DFT results

Compound  Symmetry  observed  Theory  Bulk modulus [GPa]
Pb3Sn2  Cmcm  -  PBEsol  43
Li₄MgHf₁₅N₂₀  P4/m  -  r2SCAN  256
Ta3Te4  P63/m  -  r2SCAN+rVV10  70
Mg2RhIrO6  R3  -  r2SCAN  206
Ti6AuIn  Pm-3  -  r2SCAN  125
Ti₃Ge  I-4  -  r2SCAN  127
Pb₃Sn  P6₃/mmc  -  r2SCAN+rVV10  49
SiO2  P6122  SiO2 (amorphous): bulk modulus = 36.5 GPa (isothermal)  r2SCAN  119